Simulation summary

- clean monoclinic HfO2(-111) surface, one impact of a neutral 50 eV Ar atom, tilted 55° from normal incidence, impact parameter 1.49 Å relative to O 0.6 Å under the top and 0.70 Å relative to Hf 0.9 Å under the top, 0 K, at the instant of greatest force acting on the projectile: r2SCAN meta-GGA (remark: not checked against measurements; one trajectory, not a mean) PE vs. resting slab + distant projectile 26.49 eV
- Rh(CH2CHCH2)3 + Si2Cl6 → Rh(CH2CHCH2)2(SiCl3) + SiCl3CH2CHCH2 (silylation, gas phase): PBE0-D3(BJ)//ωB97X-D3(BJ) (remark: not checked against measurements) enthalpy of reaction at 298 K -100.6 kJ/mol
- silicon (space group Fd-3m) substitutionally doped with cadmium to 3.9×10²⁰ atoms/cm³ (0.781 atomic percent), without spin-orbit coupling, periodic arrangement of neutral dopant atoms, undoped bulk r2SCAN cell dimensions: LAK on r2SCAN geometries (remark: not checked against measurements; its carriers are neither clearly free nor bound; the valence band edge is ill-defined) doping-induced energy shift of the lowest VBM sublevel, majority spin -0.260 eV, majority-spin spectral weight of the lowest VBM sublevel 39 %, energy of the second-lowest majority-spin VBM-derived level relative to the undoped VBM 0.242 eV, host VBM character of the second-lowest VBM-derived majority-spin level 59 %
- corundum (Al2O3), vacancy-yttrium pair (V(O)–Y(Al)), total magnetization (μB): 1 for q = +1, 0 for q = 0: DD-r2SCAN (remark: such barriers missed their lab check, and real ones can be far lower) classical e⁻ capture barrier (CCD curve crossing, q_initial = +1) 1.99 eV, electron capture barrier from Marcus theory (initial charge state +1) 1.66 eV